DFT results

## CrTi₄NbN₆ [P3̄m1, trigonal]
PET-OMat-S (machine-learned potential) results
bulk modulus: 254 GPa

## YPb3 [Pm-3m]
SevenNet-0 (machine-learned potential) results
bulk modulus: 50 GPa

## Ag₆InSn [P4/mmm, tetragonal]
PET-OMat-S (machine-learned potential) results
bulk modulus: 75 GPa

## InGaSTe [Pm]
PBE results
bulk modulus: 24 GPa

## TiMoN₂ [P6̄m2, hexagonal]
PBEsol results
bulk modulus: 274 GPa

## Fe₂CoNi₂ [I4mm, tetragonal]
MEAM (force field) results
bulk modulus: 188 GPa

## rock-salt InN [Fm3̄m, cubic]
PBE results
bulk modulus: 160 GPa
expt.: bulk modulus = 170 GPa (rocksalt)

## Ir₃Ni₂Si₁₀ [I4/mmm, tetragonal]
PET-OMat-S (machine-learned potential) results
bulk modulus: 164 GPa

## ordered Mg₀.₅Zn₀.₅Se [P3m1, trigonal]
PBEsol results
bulk modulus: 55 GPa

## GaN [P6̄m2, hexagonal]
LDA results
remark: doubtful: it relaxed to a cell whose proportions differ from the given one's by over 8%
bulk modulus: 118 GPa
expt.: GaN (wurtzite, P63mc): bulk modulus = 195 GPa

## Ga₂AlP₃ [I4̄m2, tetragonal], on the lattice of Ga2AlAs3
PET-MAD-S 1.6 (machine-learned potential) results
bulk modulus: 49 GPa

## WRu₂Al [P4/mmm, tetragonal]
SevenNet-l3i5 (machine-learned potential) results
remark: doubtful: it relaxed to a cell whose proportions differ from the given one's by over 8%
bulk modulus: 192 GPa